Simulation summary

Q: What does r²SCAN give for Sc$_{2}$Ni$_{2}$Al (space group Immm)?
A: The interband imaginary permittivity ε″ at 0.5 eV is 69, the interband imaginary permittivity ε″ at 0.75 eV is 35, the interband imaginary permittivity ε″ at 1 eV is 23, the interband imaginary permittivity ε″ at 1.25 eV is 22, the interband imaginary permittivity ε″ at 1.5 eV is 21 and the interband imaginary permittivity ε″ at 2 eV is 17.

Task: estimate the r²SCAN result for BaCu2As2 (space group P4/nmm).
Answer: interband imaginary permittivity ε″ at 3 eV 14 and interband imaginary permittivity ε″ at 5 eV 8.1

Task: estimate the r²SCAN result for Ta$_{4}$Zn$_{5}$ (space group I4/mmm).
Answer: interband imaginary permittivity ε″ at 0.5 eV 27, interband imaginary permittivity ε″ at 0.75 eV 20, interband imaginary permittivity ε″ at 1 eV 27, interband imaginary permittivity ε″ at 1.25 eV 26, interband imaginary permittivity ε″ at 1.5 eV 23 and interband imaginary permittivity ε″ at 2 eV 18

Q: What does r2SCAN+rVV10 give for Tl$_{4}$As (space group P4/nbm)?
A: The interband imaginary permittivity ε″ at 0.5 eV is 67, the interband imaginary permittivity ε″ at 0.75 eV is 46, the interband imaginary permittivity ε″ at 1 eV is 34, the interband imaginary permittivity ε″ at 1.25 eV is 33, the interband imaginary permittivity ε″ at 1.5 eV is 27 and the interband imaginary permittivity ε″ at 2 eV is 25.

Task: estimate the r²SCAN result for NbFe4Co (space group F-43m).
Answer: interband imaginary permittivity ε″ at 3 eV 19 and interband imaginary permittivity ε″ at 5 eV 9.1

Q: What does r²SCAN give for SrNi$_{2}$Ir$_{3}$ (space group P6/mmm)?
A: The interband imaginary permittivity ε″ at 3 eV is 12 and the interband imaginary permittivity ε″ at 5 eV is 6.4.

Task: estimate the r²SCAN result for CuAl (space group Pm-3m).
Answer: interband imaginary permittivity ε″ at 0.5 eV 32, interband imaginary permittivity ε″ at 0.75 eV 46, interband imaginary permittivity ε″ at 1 eV 61, interband imaginary permittivity ε″ at 1.25 eV 51, interband imaginary permittivity ε″ at 1.5 eV 51 and interband imaginary permittivity ε″ at 2 eV 37

Task: estimate the r²SCAN result for Ag9Zn2Ga (space group P4/mmm).
Answer: interband imaginary permittivity ε″ at 3 eV 2.4 and interband imaginary permittivity ε″ at 5 eV 4.0